{"compound": "NbThC2(102)", "space_group": "No. 62", "method": "r2SCAN+rVV10", "E_vac − EF [eV]": 3.0}
{"compound": "Ga2C4As2N2H16Se7", "space_group": "C2/c", "method": "r2SCAN+rVV10", "formation enthalpy [eV atom⁻¹]": -0.3}
{"compound": "NbSiO4", "space_group": "No. 141", "method": "hybrid DFT (HSE06)", "calculated energy band gap [eV]": 2.2}
{"compound": "BaPd2S4", "space_group": "P21/m", "method": "r2SCANh", "calculated energy band gap [eV]": 1.7}
{"compound": "Na3BiO(OH)4·2H2O", "space_group": "P-1", "method": "r2SCAN+rVV10", "mass density [g/cm^3]": 3.66, "decomposition energy ΔEd (compound minus competing phases) [meV/atom]": -13, "cohesive energy Ec [eV atom⁻¹]": 3.68}
{"compound": "Ni6MnAs(111)", "space_group": "No. 225", "method": "r2SCAN+rVV10", "E_surf [J/m^2]": 2.1}
{"compound": "BiAlB2O6", "space_group": "No. 148", "method": "DD-RSH-CAM with spin-orbit coupling", "calculated energy by which the lowest direct gap exceeds the band gap with the DD-RSH-CAM functional [eV]": 0.16}
{"compound": "BeZnTe2", "space_group": "No. 115", "method": "Boltzmann equation in r2SCAN", "off-diagonal share of the lattice thermal conductivity at 300 K from r2SCAN Boltzmann transport [%]": 0.20, "max/min LTC anisotropy at 300 K (DFT-r2SCAN + BTE)": 1.21, "smallest eigenvalue of the κL tensor at 300 K (r2SCAN-BTE) [W/mK]": 17.69, "mean relative phonon linewidth at 300 K (BTE, r2SCAN) [%]": 0.53, "avg. lattice thermal conductivity (LTC) at 300 K with the r2SCAN meta-GGA [W/mK]": 20.11}
{"compound": "CdVO3Cl", "space_group": "Pnma", "method": "Boltzmann equation in r2SCAN", "off-diagonal share of κ_lat at 300 K with the r2SCAN meta-GGA [%]": 20.09, "max/min LTC anisotropy at 300 K (DFT-r2SCAN + BTE)": 4.29, "smallest eigenvalue of the κL tensor at 300 K (r2SCAN-BTE) [W/mK]": 0.81, "r2SCAN average phonon linewidth-to-frequency ratio at 300 K [%]": 4.6, "average κL at 300 K (BTE, r2SCAN) [W/mK]": 1.89}
{"compound": "forsterite (dimagnesium silicate)", "space_group": "No. 62", "method": "Boltzmann equation in the hybrid HSE06", "relative coherence contribution to the lattice thermal conductivity at 300 K (BTE, HSE06) [%]": 5.71, "ratio of maximum to minimum directional lattice thermal conductivity at 300 K from the Boltzmann transport equation with HSE06": 2.17, "LTC in the most thermally resistive direction at 300 K from the phonon Boltzmann equation at the HSE06 level [W/mK]": 5.60, "average fractional linewidth Γ/ω at T = 300 K from the HSE06 phonon BTE [%]": 1.36, "direction-averaged lattice thermal conductivity κ_lat at 300 K from the HSE06 phonon BTE [W/mK]": 9.48, "HSE06 mean lattice thermal conductivity κ_lat at 300 K including boundary scattering in 20 nm grains [W/mK]": 4.47, "observed": "thermal conductivity 5.13 W/(m K) (forsterite, 295 K)"}
{"compound": "HoTiSi", "space_group": "P4/nmm", "method": "DFT (r2SCAN)", "formation enthalpy [eV atom⁻¹]": -0.7}
{"compound": "HfSi2O6", "space_group": "No. 15", "system": "temperature: 300, mass of: Si, mass: 178.5", "method": "Boltzmann equation in r2SCAN, with Si's mass set to 178.5", "r2SCAN Boltzmann-transport lattice thermal conductivity κ_lat at 300 K, averaged over x, y and z, with the mass of one element artificially changed [W/mK]": 8.50, "largest eigenvalue of κ_lat (r2SCAN, phonon BTE, T = 300 K, one element's mass altered) [W/mK]": 11.22, "smallest principal component of the lattice thermal conductivity tensor at 300 K from the Boltzmann transport equation with r²SCAN and a modified mass for one element [W/mK]": 6.85, "κL,max/κL,min at 300 K (r²SCAN, BTE, mass of one element modified)": 1.64, "orientationally averaged lattice thermal conductivity κl at 300 K with monoisotopic elements and mass substitution on one species (Peierls–Boltzmann equation, r2SCAN) [W/mK]": 8.58, "mean relative phonon linewidth at 300 K (BTE, r2SCAN, one element's mass changed) [%]": 1.29}